Simulation summary

Within r2SCAN+rVV10, the etch step (*Si)2SiBr2 + HBr(g) → (*Si)SiBr3 + *SiH (HBr breaking the Si-Si back bond; once the site has reacted with 1 Br2) on Si(100)-(2×1):Br with one Br on each dimer atom (A = 1.18 nm² per surface cell) (remark: includes the strain of a crowded layer; one ligand starts as a bridge to another atom) is found to have a zero-point correction to the adsorption energy before reaction of 0.03 eV.